Task: estimate the r²SCAN with HSE06's shift result for amorphous Nb0.18Te0.82O2.09 (remark: a learned potential made the glass).
Answer: calculated Tauc band gap 3.527 eV and refractive index at 633 nm 2.206

Q: What does r²SCAN with HSE06's shift give for amorphous Ge0.48S0.52 (remark: a learned potential made the glass; this method failed a lab check: Tauc gap, between like materials)?
A: The calculated Tauc band gap is 1.020 eV.

Task: estimate the r²SCAN with HSE06's shift result for amorphous Si0.89Al0.11O1.945 (remark: a learned potential made the glass).
Answer: calculated Tauc band gap 7.444 eV and refractive index at 633 nm 1.477

Q: What does r²SCAN with HSE06's shift give for amorphous Si0.36As0.24Te0.4 (remark: a learned potential made the glass; this method failed a lab check: Tauc gap, between like materials)?
A: The calculated Tauc band gap is 1.067 eV.

Q: What does r²SCAN with HSE06's shift give for amorphous Ge22Sb12Se66 (remark: a learned potential made the glass; this method failed a lab check: Tauc gap, between like materials)?
A: The calculated Tauc band gap is 1.717 eV.

Q: What does r²SCAN with HSE06's shift give for amorphous Nb0.47Ti0.38Si0.15O2.235 (remark: a learned potential made the glass)?
A: The calculated Tauc band gap is 4.206 eV and the refractive index at 633 nm is 2.133.

Q: What does r²SCAN with HSE06's shift give for amorphous Ti33Pb28Nb20Si19 oxide (remark: a learned potential made the glass)?
A: The calculated Tauc band gap is 3.909 eV and the refractive index at 633 nm is 2.140.

Task: estimate the r²SCAN with HSE06's shift result for amorphous Si0.89P0.11O2.055 (remark: a learned potential made the glass).
Answer: calculated Tauc band gap 7.935 eV and refractive index at 633 nm 1.491

Task: estimate the r²SCAN with HSE06's shift result for amorphous As0.16P0.05Se0.79 (remark: a learned potential made the glass; this method failed a lab check: Tauc gap, between like materials).
Answer: calculated Tauc band gap 1.517 eV

Task: estimate the r²SCAN with HSE06's shift result for amorphous Al0.52Si0.37Zr0.11O1.74 (remark: a learned potential made the glass).
Answer: calculated Tauc band gap 5.779 eV and refractive index at 633 nm 1.674

Task: estimate the r²SCAN with HSE06's shift result for amorphous Ge0.24Se0.6S0.16 (remark: a learned potential made the glass; this method failed a lab check: Tauc gap, between like materials).
Answer: calculated Tauc band gap 1.961 eV

Task: estimate the r²SCAN with HSE06's shift result for amorphous Al0.54Hf0.25La0.21O1.625 (remark: a learned potential made the glass).
Answer: calculated Tauc band gap 5.883 eV and refractive index at 633 nm 1.875

Task: estimate the r²SCAN with HSE06's shift result for amorphous Al0.46Hf0.32Mg0.22O1.55 (remark: a learned potential made the glass).
Answer: calculated Tauc band gap 5.793 eV and refractive index at 633 nm 1.820

Q: What does r²SCAN with HSE06's shift give for amorphous Ge0.3Te0.28Se0.42 (remark: a learned potential made the glass; this method failed a lab check: Tauc gap, between like materials)?
A: The calculated Tauc band gap is 0.977 eV.

Task: estimate the r²SCAN with HSE06's shift result for amorphous Ti0.51Nb0.35Ta0.14O2.245 (remark: a learned potential made the glass).
Answer: calculated Tauc band gap 4.175 eV and refractive index at 633 nm 2.290

Task: estimate the r²SCAN with HSE06's shift result for amorphous Hf0.37Ti0.29Si0.17Y0.17O1.915 (remark: a learned potential made the glass).
Answer: calculated Tauc band gap 4.404 eV and refractive index at 633 nm 2.054